DFT results

At the PET-OMat-S (machine-learned potential) level, the Ba-Pt-Al compound BaPtAl$_2$ in R3m, rhombohedral shows a G$_{VRH}$ of 26.44 GPa, a Young's modulus E in the Hill approximation of 68.31 GPa, a C$_{11}$ of 133.4 GPa, a C$_{12}$ of 45.62 GPa, a C$_{13}$ of 21.12 GPa and a C$_{33}$ of 76.52 GPa.
According to PET-OMat-S (machine-learned potential), Ti$_2$CoH$_2$ (titanium cobalt hydride) in I4/mmm, tetragonal has a G$_{VRH}$ of 49.45 GPa, a Young's modulus E in the Hill approximation of 133.9 GPa, a C$_{11}$ of 213.4 GPa, a C$_{12}$ of 98.04 GPa, a C$_{13}$ of 130.6 GPa and a C$_{33}$ of 238.7 GPa.